Simulation summary

compound & symmetry & system & theory & result & measured \\
\hline
Al5 B1 C3 Mo1 & P3m1 & - & DFT (r2SCAN) & shear modulus 116 GPa; Young's modulus (Y) 286 GPa & - \\
rock-salt CoO & Fm-3m & transition: Néel & r2SCAN+U fit to orders & MFA antiferromagnetic transition temperature T_N by energy-mapping analysis 351 K; Curie-Weiss temperature from energy mapping -198 K; width of the magnon spectrum from mapping the energies of magnetic orders onto a spin model 68 meV; spin-wave velocity v$_{sw}$ from exchange constants fitted to different magnetic orders 19.7 km/s & Curie-Weiss temperature = -330 K (MgO type) \\
Y4NiMn3O12 & P-1 & - & r2SCAN+U & mass density 5.77 g/cm^3; formation energy ΔE$_{cp}$ relative to the most competing phases 5 meV/atom & - \\
H7 Li3 Pd1 & R3m & - & DFT (r2SCAN) & magnetic moment per atom 0.0 μB per atom & - \\
Bi1 La1 Na2 Te4 & C2/m & - & r2SCAN+rVV10 & formation energy per atom -1.1 eV/atom & - \\
Ir1 Os1 Ta2 & I4/mmm & - & DFT (r2SCAN) & formation energy per atom -0.4 eV/atom & - \\
Bi1 Lu1 Se3 & Pnma & - & r2SCAN+rVV10 & theoretical band-gap energy 1.6 eV & - \\
Cs6 I2 Pt1 Se1 & P4mm & - & DFT (r2SCAN) & electronic dielectric permittivity ε$_{el}$ (r2SCAN meta-GGA) 3.68 & - \\
Ca1 O4 Sr1 Ti1 & Cmcm & - & DFT (r2SCAN) & formation energy per atom -3.3 eV/atom & - \\
Ga3O3N & R-3m & - & r2SCANh & theoretical smallest valence-to-conduction band separation at the same k-point 3.34 eV; mass density 6.34 g/cm^3; formation energy ΔE$_{cp}$ relative to the most competing phases 51 meV/atom & - \\
Be1 Ca1 F4 & P6$_4$22 & - & DFT (PBE) & mass density 2.34 g/cm^3; formation energy ΔE$_{cp}$ relative to the most competing phases -2 meV/atom; cohesion energy 5.30 eV/atom & - \\
F6 Li1 Sc1 Sr1 & P2$_1$/c & - & DD-r2SCANH with spin-orbit coupling & minimum direct energy gap less the fundamental gap with the dielectric-dependent hybrid DD-r²SCANH 0.00 eV & - \\
MgZnTe2 & R3m & - & HSEsol & volume per atom 30 Å³/atom & - \\
Na3 O4 Ta1 & C2/c & - & DFT (r2SCAN) & volume per atom 12 Å³/atom & - \\
MnFe3 & P63/mmc & - & DFT (PBE) & formation energy per atom 0.0 eV/atom & - \\
Al3 Br3 I12 La2 & C2 & - & DFT (r2SCAN) & magnetic moment per atom 0.0 μB per atom & - \\
Pb2TeSe & R-3m & - & r2SCAN+rVV10 & formation energy per atom -0.6 eV/atom & - \\
Ba1 Cs2 Eu1 I6 & R3 & - & DFT (PBE) & maximum magnetic moment on an individual atom 6.92 Bohr magnetons; saturation magnetisation μ_0M_s 0.14 T; magnetic energy difference ΔE = E$_{other}$ − E$_{FM}$ (lowest-energy other order) 0.0 meV per magnetic atom & - \\
Co1 O6 Sb1 Sr2 & P-1 & - & DFT (PBE) & volume per atom 13 Å³/atom & - \\
Cu1 Rb1 Se1 & Pmma & - & r2SCAN+rVV10 & volume per atom 29 Å³/atom & - \\
rutile NiF2 & P42/mnm & - & DFT (r2SCAN) & formation energy per atom -2.3 eV/atom & formation enthalpy = -657 kJ/mol (tetragonal, 298 K) \\
BaAc2P2 & P4/nmm & - & DFT (PBE) & mass density 5.71 g/cm^3; formation energy ΔE$_{cp}$ relative to the most competing phases 12 meV/atom; cohesion energy 4.42 eV/atom; density of states at the Fermi energy 0.64 per eV per atom & - \\
MnWO3F3 & P1 & - & PET-OMat, quasi-harmonic to first order (on a structure that the potential relaxed and DFT didn't) & orientationally averaged coefficient of linear thermal expansion α at 300 K from a machine-learned interatomic potential 14.7 ppm/°C; linear thermal expansivity α averaged over 300–1000 K with a machine-learned force field 16.0 ppm/°C; mean Grüneisen constant at 300 K using a machine-learned force field 0.57 & - \\
Al1 Pt4 Y1 & P6$_3$mc & - & DFT (r2SCAN) & magnetic moment per atom 0.0 μB per atom & - \\